crystal	symmetry	system	functional	remark	result
B20 CoSi	P213	-1.5% biaxial strain in the (110) plane	DFT-PBEsol	-	energy relative to the unstrained cell 7.070 meV/atom; mean in-plane stress, positive in tension -7.202 GPa
YPd2Al	P63/mmc	+2% biaxial strain in the (0001) plane	DFT-PBEsol	doubtful	energy relative to the unstrained cell 8.985 meV/atom
Mo2CoPtAl8	R3	(10-10) in-plane biaxial strain of -1.5%	PET-OMat-S (machine-learned potential)	-	energy relative to the unstrained cell 6.227 meV/atom; mean in-plane stress, positive in tension -4.442 GPa
tetragonal BaTiO3	P4mm	-2.4% uniaxial strain along [110]	DFT (LDA)	-	energy relative to the unstrained cell 6.906 meV/atom; uniaxial stress, positive in tension -7.371 GPa
AuCl3	P21/c	+2% biaxial strain in the (001) plane	MACE-MPA-0+D3(BJ) (machine-learned potential)	-	energy relative to the unstrained cell 1.022 meV/atom; mean in-plane stress, positive in tension 0.268 GPa
HfZrPt12In2	I4/mmm	+4.5% biaxial strain in the (110) plane	PET-MAD-S 1.6 (machine-learned potential)	-	energy relative to the unstrained cell 45.74 meV/atom; mean in-plane stress, positive in tension 9.605 GPa
zinc sulfide	P3m1	under biaxial strain of +2% in the (10-10) plane, other dimensions fixed	Stillinger-Weber (force field)	-	energy relative to the unstrained cell 7.571 meV/atom; mean in-plane stress, positive in tension 2.951 GPa
Ca3GeO	Imma	+1.5% uniaxial deformation along [010]	DFT-r2SCAN	-	energy relative to the unstrained cell 1.710 meV/atom; uniaxial stress, positive in tension 1.729 GPa
MgAg2TeSe4	Imma	(010) in-plane biaxial strain of +1%	DFT-r2SCAN	-	energy relative to the unstrained cell 1.132 meV/atom; mean in-plane stress, positive in tension 0.805 GPa
palladium sulfide	P63/mmc	(0001) in-plane biaxial strain of +2%	MACE-MPA-0 (machine-learned potential)	-	energy relative to the unstrained cell 3.557 meV/atom; mean in-plane stress, positive in tension 1.941 GPa
LaAgSeSO8	P3m1	(0001) in-plane biaxial strain of -2.4%	DFT-PBEsol	-	energy relative to the unstrained cell 6.147 meV/atom; mean in-plane stress, positive in tension -2.632 GPa
Cd4S2SeTe	P3m1	-1% uniaxial strain along [0001]	DFT-r2SCAN	-	energy relative to the unstrained cell 0.606 meV/atom; uniaxial stress, positive in tension -0.575 GPa
CaSiP2O8	C2/c	-3.6% uniaxial deformation along [001]	PET-OMat-S (machine-learned potential)	-	energy relative to the unstrained cell 6.425 meV/atom; uniaxial stress, positive in tension -4.958 GPa
hexagonal zirconium monoxide	P-62m	under biaxial strain of +1.5% in the (0001) plane, other dimensions fixed	PET-MAD-S 1.6 (machine-learned potential)	-	energy relative to the unstrained cell 7.576 meV/atom; mean in-plane stress, positive in tension 6.086 GPa
TaWMo2Co12	P-6m2	+2% biaxial strain in the (0001) plane, other dimensions held	EAM (force field)	-	energy relative to the unstrained cell 12.21 meV/atom; mean in-plane stress, positive in tension 7.644 GPa
U2TlSe6	Immm	(001) in-plane biaxial strain of +3.6%	CHGNet 0.3.0 (machine-learned potential)	doubtful: it relaxed to a cell whose proportions differ from the given one's by over 8%	energy relative to the unstrained cell 5.607 meV/atom; mean in-plane stress, positive in tension 0.998 GPa
Mg2LaTaO6	R-3	+1% uniaxial deformation along [11-20]	DFT-r2SCAN	-	energy relative to the unstrained cell 0.836 meV/atom; uniaxial stress, positive in tension 2.225 GPa
LaNi2Ge	Cmcm	(001) in-plane biaxial strain of +0.8%	CHGNet 0.3.0 (machine-learned potential)	-	energy relative to the unstrained cell 0.525 meV/atom; mean in-plane stress, positive in tension 0.580 GPa
NaCaLuH6	P-6	(11-20) in-plane biaxial strain of +1.6%	PET-OMat-S+D3(BJ) (machine-learned potential)	-	energy relative to the unstrained cell 1.927 meV/atom; mean in-plane stress, positive in tension 1.870 GPa
Ge2Bi2Se5	-	sheet, +1% biaxial strain in its plane	MACE-MPA-0 (machine-learned potential)	-	energy relative to the unstrained cell 1.237 meV/atom; mean in-plane stress, positive in tension 1.196 N/m
SiGeS4	I-4	-3% biaxial strain in the (100) plane, other dimensions held	DFT-r2SCAN	-	energy relative to the unstrained cell 11.75 meV/atom; mean in-plane stress, positive in tension -2.771 GPa
Cu2CdSnTe4	I-42m	-1.5% uniaxial deformation along [100]	DFT-PBEsol	-	energy relative to the unstrained cell 0.725 meV/atom; uniaxial stress, positive in tension -0.489 GPa
B1 zinc oxide	-	-1.5% uniaxial deformation along [001]	rigid-ion Morse (force field)	-	energy relative to the unstrained cell 1.792 meV/atom; uniaxial stress, positive in tension -4.381 GPa
TiSe5	Cmcm	under biaxial strain of +2.4% in the (010) plane, other dimensions fixed	PET-MAD-S 1.6+D3(BJ) (machine-learned potential)	-	energy relative to the unstrained cell 9.544 meV/atom; mean in-plane stress, positive in tension 2.540 GPa